Formula	Symmetry	Case	experimental value	Theory	Remark	Result
Pb2CdSnS4	I4/mmm	-	-	PET-MAD-S 1.6 (machine-learned potential)	-	highest zone-center phonon frequency of the computed cell 254.1 cm⁻¹; total energy with respect to the P4mm-ordered phase 1.667 meV atom⁻¹
Ag2CuNTe4	P-42_1m, No. 113	-	-	MACE-MPA-0 (machine-learned potential)	doubtful: it relaxed to a cell whose proportions differ from the given one's by over 8%	highest zone-center phonon frequency of the computed cell 385.9 cm⁻¹; total energy with respect to the I-4-ordered phase -10.09 meV atom⁻¹
ordered Cd0.4Hg0.2Mg0.4S0.8Se0.2	C2, No. 5	C2 ordering, 61% unlike pairs	-	PET-OMAD-S (machine-learned potential)	-	highest zone-center phonon frequency of the computed cell 290.4 cm⁻¹; total energy with respect to the Imm2-ordered phase 4.047 meV atom⁻¹
CsAlF4	P4/mmm	-	-	PBEsol	-	highest zone-center phonon frequency of the computed cell 673.4 cm⁻¹
HfMn2Cu3	P4/mmm, No. 123	-	-	r2SCAN	doubtful	highest zone-center phonon frequency of the computed cell 235.3 cm⁻¹
ordered Hf0.75Zr0.25Fe	I4/mmm, No. 139	I4/mmm ordering, 50% unlike pairs	-	SevenNet-0 (machine-learned potential)	-	highest zone-center phonon frequency of the computed cell 198.3 cm⁻¹; total energy with respect to the P4/mmm-ordered phase -1.209 meV atom⁻¹
MnO	R-3m	-3.6% biaxial strain in the (0001) plane, other dimensions held	unstrained MnO (AF rB1 (rhombohedrally distorted B1), R-3m): ordered moment = 4.45 μB (for Mn)	PBEsol	-	highest zone-center phonon frequency of the computed cell 464.4 cm⁻¹; maximum site-projected spin moment 3.881 μ_B; total energy per atom referenced to zero strain 37.31 meV atom⁻¹